Calculated properties

When the transfer of one CH3CH(CH3)O ligand from adsorbed Ti(CH3CH(CH3)O)(NH) onto the N/Ti-terminated TiN(100) surface to leave adsorbed Ti(NH) is calculated with rev-vdW-DF2, the dTS(Ti-O), breaking bond is 3.08 Å, the ν‡ (magnitude of the imaginary frequency, fixed slab) is 55 1/cm, the q_Bader(ads) at the TS is -0.43 e and the ZPE correction to the forward barrier is -0.05 eV. When S adatom on freestanding monolayer 1T-HfS2 is calculated with r2SCAN+rVV10 with spin–orbit coupling (remark: such values missed their lab check), the charge-state transition level (0/+2) referenced to the VBM is -0.22 eV, the charge-state transition level (0/+2) under the CBM is 1.78 eV, the (+2/0) charge transition level relative to the vacuum level is -6.86 eV, the charge-state transition level (−2/0) referenced to the VBM is 1.70 eV, the charge-state transition level (−2/0) under the CBM is -0.14 eV and the (0/-2) charge transition level relative to the vacuum level is -4.94 eV. When W in place of one Si atom 2.3 Å below the Mo/Si-terminated tetragonal MoSi2(110) surface is calculated with rev-vdW-DF2 (remark: this method missed its lab check on pure metals), the substitutional formation energy E_form (W supplied by solid tungsten, Si removed to solid silicon) is 2.39 eV and the segregation energy E_seg with respect to the same type of site at a depth of 4.5 Å (negative if this site is favoured) is -0.79 eV. When the loss of O from cyclo[CH(O)CHCHCHCHCH](a) to yield C6H6(a) + O(a) on Ru(10-15) is calculated with rev-vdW-DF2 (remark: not checked against measurements), the ΔE of reaction with adsorbates at infinite separation is -1.36 eV. We ran ωB97M-V//ωB97X-D3(BJ) on gaseous In(OtBu) (name: (tert-butoxo)indium) (remark: not checked against measurements) and found that its AEA is 0.14 eV. We ran ωB97X-D3(BJ) on the gas-phase reaction CH3C(O)OH + cyclo[OSiH2OSiH2OSiH2OSiH2] → CH3C(O)OSiH2OSiH2OSiH2OSiH2OH (second reactant: a molecular model of a siloxane ring of four Si; surface modeled: silica) and found that its interatomic distance of the former H–O bond in the product is 2.05 Å, its product Mayer bond order for the broken hydrogen–oxygen bond is 0.00, its d(H–O) of the new bond in the product is 0.97 Å, its MBO(H–O) for the new bond in the product is 0.93, its d(Si–O) of the new bond in the product is 1.70 Å and its MBO(Si–O) for the new bond in the product is 1.02. We ran PBE0-D3(BJ)//ωB97X-D3(BJ) on gas-phase negative ion formation via e⁻ + WF2Cl4 → WFCl4⁻ + F (remark: not checked against measurements) and found that its thermochemical threshold Eth(0 K) is 0.75 eV. We ran ωB97M-V/SMD//B3LYP-D4 on Si-N bond breaking by H2O in the water-solvated Si(NH2)3-NHBH2 cluster model of SiBN (model with 3 extra explicit waters, reacting associatively in pure water) (remark: this method missed its lab check; probably overstates the barrier, as another protonated group would leave first; ωB97M-V's Si-N barriers are far below those from measured etch rates) and found that its ΔG‡ component at 25 °C from the electronic energy in vacuum is 55.3 kJ mol⁻¹, its implicit solvation contribution to the free energy barrier at 25 °C is 33.5 kJ mol⁻¹, its zero-point component ΔE_ZPE of the Gibbs activation energy at 25 °C is 0.3 kJ mol⁻¹, its thermal enthalpy contribution to the Gibbs free energy of activation at 25 °C is -6.5 kJ mol⁻¹ and its entropic contribution (−TΔS‡) to the Gibbs free energy of activation at 25 °C is 15.7 kJ mol⁻¹. We ran transition-state theory on HSE06-D3(BJ)//r2SCAN+rVV10 on the reaction Ru(dmbd)(CO)3 → C9H9O3Ru* + H* (by C-H scission; Ru(dmbd)(CO)3 = tricarbonyl(2,3-dimethylbutadiene)ruthenium) on amorphous WO3 with 4.1 OH/nm² (model of the native oxide on W) (lateral cell area 1.46 nm², under 10 Pa of gas) (remark: r2SCAN+rVV10 missed its lab check on sticking probabilities; one patch of a glass that a learned potential made; the product can fall back, so it assumes a further step that takes 1 s; with estimated vibrations) and found that its log10 of the site-normalised net rate (s⁻¹) at 150 °C, parallel reactions not considered is -24.7, its log10 of the site-normalised net rate (s⁻¹) at 250 °C, parallel reactions not considered is -22.9, its log10 of the site-normalised net rate (s⁻¹) at 350 °C, parallel reactions not considered is -21.7 and its log10 of the site-normalised net rate (s⁻¹) at 450 °C, parallel reactions not considered is -20.7. We ran r2SCAN+rVV10//rev-vdW-DF2 on the reaction Al(CH3CH(CH3)O)* → Al* + CH3CH(CH3)O* on Al-terminated Al3Ti(110) (remark: the same calculation in rev-vdW-DF2 missed its lab check; may include the slab's own magnetism) and found that its activation energy (Ea) relative to the adsorbed reactant state is 0.53 eV. When the reaction O-H* + Mo(PhEt)2 → O-Mo(PhEt)(PhEt·H)* (Mo(PhEt)2 = bis(ethylbenzene)molybdenum) at a full inhibitor layer of ethanol (bound by EtOH + OH* → C2H5O* + H2O; 5.4 per nm²), less one molecule per cell, on amorphous Al2O3 with 7.2 OH per 100 Å² of surface (1.11 nm² supercell) is calculated with r2SCAN+rVV10 (remark: not checked against measurements; a spectator ligand has slipped on or left its metal; an unconfirmed saddle; one patch of a glass that a learned potential made; the slab has a lower form), the apparent activation energy relative to the separated reactants is 1.66 eV and the ΔETS, inhibited minus uninhibited surface, each at its best site is 1.39 eV. We ran rev-vdW-DF2 on Sn_4/Gr (most stable structure located, not reacted with the substrate) (remark: the same calculation in r2SCAN+rVV10 missed its lab check; the program warned about an electronic state) and found that its E_bind per atom, free-atom reference (positive = stable) is 2.47 eV. When SiH2I2* → SiH2I* + I* on the Si-terminated NbSi2(10-12) surface is calculated with rev-vdW-DF2 (remark: it probably has a faster way to split), the dTS(I-Si), breaking bond is 3.02 Å, the ν‡ (magnitude of the imaginary frequency, fixed slab) is 33 1/cm, the q_Bader(ads) at the TS is -0.62 e and the ZPE correction to the forward barrier is -0.02 eV. When a free-standing 0.98 nm diameter [111] nanowire of CoSi (P213) (54 atoms per repeat, as Co27Si27, 300 K, current along the wire) is calculated with RPBE on rescaled r2SCAN geometries (remark: not checked against measurements; partly reconstructed from the ideal cut; the k-mesh may miscount a channel), the Sharvin conductance is 1.13 G₀, the ballistic conductance per unit area is 0.113 ×10¹⁵ S/m², the bulk-normalized ballistic conductance per area is 1.47, the fraction of bulk conductivity at the same constant scattering time is 0.712 and the majority-spin fraction of the ballistic conductance is 47 %. We ran DFT-HSE06 on N_O in o-hafnium oxide (Pca21) (charge 0, spin 1/2, on the O site with 3 Hf at a mean 2.10 Å, about C1 symmetry, nucleus: Hf with 6 O at 2.04 to 2.27 Å and 1 N at 2.18 Å, 2.18 Å from the atom with the most spin) (remark: the electron may be partly the host's own; the isotropic part lacks core polarization) and found that its ¹⁷⁷Hf isotropic hyperfine parameter a_iso is -21.0 MHz and its ¹⁷⁷Hf dipolar HFC A_dip (A∥ = A_iso + 2A_dip) is -0.46 MHz. When Nb-doped InGaZnO4 (R3m, 25% of Zn sites substituted, 3.1×10²¹ cm⁻³) (crystal with separate Ga and Zn layers, neutral dopants in a periodic supercell, undoped r2SCAN lattice parameters, without SOC) is calculated with DFT-r2SCAN (remark: the same calculation in HSE06 missed its lab check), the theoretical Δ(EC − EV) of the pristine host with the same density n of jellium-compensated electrons is -0.003 eV, the blue shift of the absorption edge of the undoped host at the same electron concentration in jellium is 1.999 eV, the electron effective mass from the plasma frequency (undoped host in jellium, same n) is 0.656 mₑ and the Drude plasma frequency of the pristine host with the same electron concentration and a uniform compensating background is 2.54 eV. When the etch step (*Si)2(*SiH)GeF + HF(g) + H2O(g) → (*Si)(*SiH)GeF2 + *SiH + H2O(g) (HF breaking the Ge-Si back bond, with H2O as the proton's relay; Ge in place of the reacting Si atom) on Si(100)-(2×1), with one H on each dimer atom (1.18 nm² cell) is calculated with rev-vdW-DF2//r2SCAN+rVV10 (remark: not checked against measurements), the coadsorption energy of the two molecules before reaction (negative = bound) is -0.97 eV, the overall reaction energy, separated reactants to separated products is 0.01 eV, the energy of the adsorbed product state with respect to the separated reactants is -0.40 eV and the E_des(product) is 0.41 eV. When B on Ga's site next to a vacancy of Ga in wurtzite GaN (P63mc) (charge -3) is calculated with DFT-r2SCAN (remark: such values missed their lab check, which had only other elements), the initial-state ΔEB(Ga 2p) w.r.t. perfect crystal (avg. of 2 atoms at r = 2.6 Å from defect center, lower-valued of 2 site types at this r) is -1.34 eV, the mean Ga 2p BE shift vs. defect-free bulk in the initial-state approximation (2 atoms 2.6 Å from the defect centre, higher-valued of 2 groups at this distance) is -1.20 eV, the initial-state ΔEB(Ga 2p) w.r.t. perfect crystal (avg. of 2 atoms at r = 3.5 Å from defect center, lower-valued of 2 site types at this r) is -1.40 eV, the initial-state Ga 2p core-level binding energy shift relative to the pristine crystal for an atom 3.5 Å from the defect center (higher value of 2 inequivalent site types at that distance) is -0.83 eV, the initial-state Ga 2p core-level shift (CLS) in binding energy vs. pristine bulk, mean over 3 atoms 4.1 Å from the defect centre is -0.75 eV and the initial-state Ga 2p core-level shift (CLS) in binding energy vs. pristine bulk, mean over 2 atoms 4.2 Å from the defect centre is -1.35 eV. When the process H2O + Si(OH)(NHSiH3)3 → SiH3(NH2) + Si(OH)2(NHSiH3)2 in the aqueous phase (1 mol dm⁻³ in pure water, undissociated forms, no explicit solvent) is calculated with ωB97M-V/C-PCM//B3LYP-D4 (remark: checked against only a few measurements), the free-energy change ΔG from reactants to products at 25 °C is -41.7 kJ mol⁻¹. We ran RPBE//r2SCAN+rVV10 on the etch step *Ir + *Br → IrBr(g) (the Ir is an adatom, and takes Br from the terrace) on Ir(111) with a terrace Br coverage of 1.0 nm⁻² (1.02 nm² surface cell) (remark: not checked against measurements; its electronic state is in doubt) and found that its forward activation energy is 0.06 eV and its transition-state energy relative to the adsorbed products is 0.52 eV. We ran transition-state theory on r2SCAN+rVV10 on SiH4 adsorbed on Si0.5Ge0.5(100)(2×1) at 1 ML H coverage (one H on each dimer atom) (1.22 nm² supercell) (remark: not checked against measurements; one random arrangement of the alloy) and found that its Arrhenius Ea for molecular desorption at 250 °C is 0.09 eV, its log10 of the frequency factor for molecular desorption in s⁻¹ at 250 °C is 13.7, its log10 k_des (k_des in s⁻¹) for desorption of the intact molecule at 150 °C is 12.6, its log10 k_des (k_des in s⁻¹) for desorption of the intact molecule at 250 °C is 12.9, its log10 k_des (k_des in s⁻¹) for desorption of the intact molecule at 350 °C is 13.0 and its log10 k_des (k_des in s⁻¹) for desorption of the intact molecule at 450 °C is 13.0. We ran ωB97X-D3(BJ) on gaseous La(SH)3 (name: tris(sulfanyl)lanthanum) and found that its Hirshfeld partial charge on lanthanum is 0.85 e and its charge per SH group (Hirshfeld) is -0.28 e. We ran r2SCAN + transition-state theory on an O vacancy in amorphous In-Ga-Zn oxide (In:Ga:Zn = 1:4:1) (174-atom sample no. 8) (remark: a learned potential made the glass; not checked against measurements) and found that its defect diffusivity at 100 °C in charge state +2, as log10(D in cm²/s) is -16.1, its defect diffusivity at 200 °C in charge state +2, as log10(D in cm²/s) is -13.1, its defect diffusivity at 300 °C in charge state +2, as log10(D in cm²/s) is -11.1 and its defect diffusivity at 400 °C in charge state +2, as log10(D in cm²/s) is -9.7. When Na_Si in zinc-blende silicon carbide (under the most favourable growth conditions for the dopant, Δμ_Na = 0 eV and Δμ_Si = -0.59 eV relative to the elemental phases) is calculated with r2SCAN with HSE06 band edges (remark: not converged with the cell's size; the defect may not keep this charge in a larger cell; not checked against measurements), the formation energy (charge +2, Fermi level at VBM) is 6.81 eV.